First-principles data

Compound & Space group & System & Method & Remark & Substitution energy [eV] \\
\hline
AlB2 & P6/mmm, no. 191 & copper incorporated on the aluminum sublattice, 1 in 8 & DFT-HSE06 & doubtful: it includes the strain energy of another functional's geometry & 0.46 \\
Cu3SbS4 & Pmn21 & Te substituting for S (site 3 of 3), 1 in 16 & PET-MAD-S 1.6 (machine-learned potential) & - & 0.76 \\
ordered Sn0.4Ge0.6 & C2/m, no. 12 & silicon incorporated on the germanium sublattice (site 2 of 3), 1 in 18 & optPBE-vdW & doubtful: it includes the strain energy of another functional's geometry & 0.24 \\
ordered Cs0.6Li0.4Br & Cm, no. 8 & selenium incorporated on the bromine sublattice (3-fold site), 1 in 15 & DFT-PBEsol & - & 2.78 \\
Cd2ZnSeTe2 & P3m1 & I substituting for Te (site 3 of 4), 1 in 16 & TM & doubtful: it includes the strain energy of another functional's geometry & 0.64 \\
Al7P3As4 & P1 & Sb substituting for As (site 4 of 4), 1 in 8 & optB86b-vdW & doubtful: it includes the strain energy of another functional's geometry & 0.95 \\
Bi2Sn3As6 & Cm & Pb substituting for Sn (site 3 of 3), 1 in 9 & DFT-r2SCAN & doubtful: this method may have relaxed the cell to another structure than the given one & -0.21 \\
PdNiGe & P4/nmm, no. 129 & aluminum incorporated on the palladium sublattice, 1 in 8 & DFT (LDA) & doubtful: it includes the strain energy of another functional's geometry & 1.56 \\